According to r²SCAN+rVV10, the RuO<sub>2</sub>/o-Hf<sub>0.5</sub>Zr<sub>0.5</sub>O<sub>2</sub>/RuO<sub>2</sub> stack in short circuit ((001)-oriented Pca2_1 film, O-terminated (100) electrodes) (8 cation planes thick, ordered alloy, rutile RuO2 strained to fit the film, abrupt single-domain model, polarization counted from cubic fluorite, with 1/2 N added for each outermost cation at its top interface, polarized toward the top interface) (remark: not checked against measurements; sensitive to spin) has a dielectric displacement at the film centre of 51.7 μC/cm2.

According to r²SCAN+rVV10, the WN/o-Hf<sub>0.5</sub>Zr<sub>0.5</sub>O<sub>2</sub>/WN stack in short circuit ((001)-oriented Pca2_1 film, W-terminated (0001) electrodes) (8 cation layers thick, ordered alloy, NiAs-type WN strained to match the film, abrupt interfaces, single domain, polarization relative to cubic fluorite) (remark: not checked against measurements; the electrode is strained by up to 7.2%; sensitive to spin) has a dielectric displacement at the film centre of 55.6 μC/cm2.